Computed values

## otherwise H-passivated Si(110) surface, reaction I* + H* → HI(g) (recombinative desorption) at two bonded surface atoms (Si-I and Ge-H), 1.25 nm² cell
HSE06-D3(BJ)//r2SCAN+rVV10 with a CCSD(T) cluster correction results
remark: not checked against measurements
energy of the separated products relative to the initial state: 2.84 eV
surface reaction energy before desorption of the gaseous product: 2.64 eV
energy cost of releasing the product molecule from the surface into the gas phase: 0.20 eV

## *SiI₃CH₂CHCH₂ decomposition to *CH₂CHCH₂ + *SiI₃ over the Ni/Si-terminated (010) facet of NiSi (lattice constants b < a < c)
optB88-vdW//rev-vdW-DF2 results
remark: not checked against measurements; an adsorbate has partly split
ΔE_rxn (species adsorbed separately): -0.83 eV

## HfSiO₄ in the amorphous state, reaction Si-O + H2S → Si-SH + H-O of one molecule with one Si-O bond, mean over 3 typical bonds
rev-vdW-DF2 on r2SCAN+rVV10 geometries results
remark: the same calculation in r2SCAN+rVV10 missed its lab check on reaction energies; a learned potential made the glass; the search is unsure in glasses with a metal
ΔE_rxn (vs. free molecule + empty glass, negative = favourable): 1.35 eV

## Al(CH₃)₃* + RuF₅* → Al(CH₃)₃F* + RuF₄* step on the (110) surface of RuAl with mixed Al/Ru termination
RPBE//rev-vdW-DF2 results
remark: this method puts whole depositions too far uphill; a bond is so stretched that an adsorbate may be little more than its pieces
ΔE_rxn (species adsorbed separately): -0.75 eV

## dissociation of adsorbed HCOOH into adsorbed HCOO and H on O-precovered Ru(0001) (5.9 O atoms per nm²), 1.02 nm² cell
r2SCAN+rVV10//rev-vdW-DF2 results
remark: not checked against measurements
ΔE_rxn (species adsorbed separately): -0.49 eV

## dissociation of adsorbed CH₃C(CH₂)N into adsorbed CH₃CN and CH₂ on Si-terminated CoSi₂(111) with 2.7 preadsorbed Co atoms per nm², 1.12 nm² cell
r2SCAN+rVV10//rev-vdW-DF2 results
remark: not checked against measurements; may include the slab's own magnetism
ΔE_rxn (species adsorbed separately): 0.71 eV

## CH₃CHCH₃(a) → CH₃CHCH₂(a) + H(a) on Ti₅Si₃(0001)-Si/Ti
rev-vdW-DF2 results
remark: not checked against measurements; the program warned about an electronic state
ΔE_rxn (species adsorbed separately): -0.80 eV

## transfer of CO from adsorbed Rh(CO) to the Rh(100) surface, leaving a Rh adatom
RPBE//rev-vdW-DF2 results
remark: this method puts whole depositions too far uphill
ΔE_rxn (species adsorbed separately): -0.18 eV

## CH₃N(C)CH₂CHCH₂* dissociation to CH₃N(C)CH₂CCH₂* + H* at the (111) surface of nickel
rev-vdW-DF2 results
remark: not checked against measurements
ΔE_rxn (species adsorbed separately): 0.10 eV

## Si(111) with one F on each top Si atom, etch step (*Si)2SiF2 + Cl(g) → (*Si)SiClF2 + *Si• (Cl• breaking the Si-Si back bond; once the site has reacted with 1 F2), 1.15 nm² cell
HSE06-D3(BJ)//r2SCAN+rVV10 results
remark: not checked against measurements; an adsorbed atom starts beneath the surface; its electronic state is in doubt; without the halogen atom's spin-orbit coupling
reaction energy from the separated reactants to the product: -2.26 eV

## the reaction Mo(N(CH3)2)2* + H* → Mo(N(CH3)2)* + HN(CH3)2* on Mo/Si-terminated tetragonal MoSi2(110)
rev-vdW-DF2 results
remark: this method puts whole depositions too far uphill
ΔE_rxn (species adsorbed separately): 0.66 eV

## ZnSnO₃ in the amorphous state, reaction Zn-O + HCl → Zn-Cl + H-O of one molecule with one Zn-O bond, at one 1.93 Å bond picked as typical, with the attacked Zn bonded to 4 O, and the leaving O to 3 Zn and 1 Sn at angles of 110°, 119° and 126° to the bond
r2SCAN on r2SCAN+rVV10 geometries results
remark: the same calculation in r2SCAN+rVV10 missed its lab check on reaction energies; a learned potential made the glass; other bonds change too; the search is unsure in glasses with a metal; the molecule falls apart with no barrier; the attacked bond doesn't fully break; the energy may include a settling of the glass
ΔE_rxn (vs. free molecule + empty glass, negative = favourable): 0.67 eV

## BF₃* dissociation to BF₂* + F* at the (100) surface of iridium
RPBE//rev-vdW-DF2 results
remark: not checked against measurements
ΔE_rxn (species adsorbed separately): 0.78 eV

## reaction Al(hfac)* → Al* + hfac* on Al/Cu-terminated θ-CuAl2(101), hfac: hexafluoroacetylacetonate
optB88-vdW//rev-vdW-DF2 results
remark: this method puts whole depositions too far uphill; the surface itself rearranges
ΔE_rxn (species adsorbed separately): 0.48 eV

## La₂O₃ in the amorphous state, reaction La-O + HCl → La-Cl + H-O of one molecule with one La-O bond, at one 2.41 Å bond picked as typical, with the attacked La bonded to 6 O, and the leaving O to 4 La at angles of 95°, 98° and 110° to the bond
r2SCAN on r2SCAN+rVV10 geometries results
remark: the same calculation in r2SCAN+rVV10 missed its lab check on reaction energies; a learned potential made the glass; other bonds change too; the search is unsure in glasses with a metal; the molecule falls apart with no barrier; the attacked bond doesn't fully break
ΔE_rxn (vs. free molecule + empty glass, negative = favourable): -1.32 eV

## GeS₂ in the amorphous state, reaction S-S + NH3 → S-NH2 + H-S of one molecule with one S-S bond, at one 2.05 Å bond picked for a low transition state and for a low product, with the attacked S bonded to 1 S and 1 Ge, and the leaving S to 1 S and 1 Ge at an angle of 104° to the bond
PBE0-D3(BJ) on r2SCAN+rVV10 geometries results
remark: the same calculation in r2SCAN+rVV10 missed its lab check on reaction energies; a learned potential made the glass; other bonds change too
ΔE_rxn (vs. free molecule + empty glass, negative = favourable): -0.48 eV